Compound; Case; Functional; Remark; Result
cleavage of Si3H8* into SiH3SiH2SiH2* + H* on a tetragonal MoSi2(112) slab terminated by Si and pre-covered by 2.4 (CH3)3CN per nm²; 1.65 nm² of surface per periodic cell; RPBE//rev-vdW-DF2; -; "Ea of the reverse step, with the products adsorbed apart as the reference 1.66 eV; saddle-point energy with respect to the gaseous reactant 1.67 eV"
α-cristobalite SiO2(101) slab bearing 4.9 single silanols (≡Si-OH) per square nanometer of surface; "band of the antisymmetric Mo-Cl stretch of Cl bonded to Mo (mixed with the skeletal bend at Mo bonded to two Cl, N and two O; one mode per cell) at the reacting site after the step O-MoOCl3* + NH3 → O-MoOCl2(NH2)* + HCl (earlier: MoOCl4 binds at O-H and loses Cl as HCl), cell covering 1.6 square nanometres"; r²SCAN+rVV10; "such values missed their lab check in r2SCAN+rVV10; the product may have lower forms; less sure, as it couples to atoms that were held"; "harmonic vibrational frequency 309 1/cm; harmonic freq. (deuterated, H → D) 297 1/cm"